6H-SiC(0001) with a ruthenium dioxide overlayer by r2SCAN -> interfacial energy per unit area (γ<sub>int</sub>) -3.41 J/m^2
CdZnTe<sub>2</sub>(110) with an YIn overlayer by r2SCAN -> interfacial energy per unit area (γ<sub>int</sub>) -0.68 J/m^2
Ag3Sn on SiGe(001) by r2SCAN -> interfacial energy per unit area (γ<sub>int</sub>) 0.75 J/m^2
gallium nitride (10-10) with a WIr<sub>3</sub> overlayer by r2SCAN -> interfacial energy per unit area (γ<sub>int</sub>) 2.28 J/m^2